Simulation summary

We ran rev-vdW-DF2//r2SCAN+rVV10 on the reaction Ru(EtCp)(dmpd) → Ru(EtCp)* + dmpd* (Ru(EtCp)(dmpd) = (2,4-dimethylpentadienyl)(ethylcyclopentadienyl)ruthenium) at a full inhibitor layer of acetic acid (bound by AcOH → C2H3O2* + ½ H2; 5.6 per nm²) on bare TiN(100) slab (1.78 nm² of surface per supercell) (remark: not checked against measurements; from a constrained structure, not a true saddle) and found that its transition-state energy (relative to the separated reactants) is 7.02 eV and its shift of the transition-state energy by the inhibitor (inhibited less uninhibited surface, each at its best site) is 6.65 eV.
When the reaction RuO4 → RuO3* + O* at a full inhibitor layer of 3-hexyne (bound by hexyne → C6H9* + ½ H2; 2.7 per nm²) on clean (111) surface of copper (1.48 nm² of surface per supercell) is calculated with r2SCAN+rVV10 (remark: not checked against measurements; the inhibitors move aside, over an unknown barrier), the transition-state energy (relative to the separated reactants) is -2.97 eV, the activation barrier (from the adsorbed state) is 0.51 eV, the shift of the transition-state energy by the inhibitor (inhibited less uninhibited surface, each at its best site) is -0.16 eV and the reaction energy (from the separated reactants to the adsorbed products) is -3.18 eV.
We ran rev-vdW-DF2//r2SCAN+rVV10 on the reaction O-H* + MoO2Cl2 → O-MoO2Cl* + HCl at a full inhibitor layer of methanesulfonic acid (bound by MeSO3H + OH* → CH3SO3* + H2O; 3.4 per nm²) on amorphous SiO2 with 4.1 OH per nm² (1.45 nm² cell) (remark: not checked against measurements; one patch of a glass that a learned potential made; the slab has a lower form) and found that its transition-state energy (relative to the separated reactants) is 1.58 eV, its activation barrier (from the adsorbed state) is 2.03 eV, its reaction energy (from the separated reactants to the adsorbed products) is 0.43 eV and its reaction energy (from the separated reactants to the separated products) is 0.76 eV.
We ran r2SCAN+rVV10 on the reaction Hf(NMe2)4 → C8H23HfN4* + H* (by C-H scission; Hf(NMe2)4 = tetrakis(dimethylamido)hafnium) at a full inhibitor layer of 3-hexyne (bound by hexyne → C6H9* + ½ H2; 3.0 per nm²) on clean (111) surface of platinum (1.67 nm² of surface per supercell) (remark: not checked against measurements) and found that its transition-state energy (relative to the separated reactants) is 0.62 eV, its activation barrier (from the adsorbed state) is 1.41 eV and its shift of the transition-state energy by the inhibitor (inhibited less uninhibited surface, each at its best site) is 4.15 eV.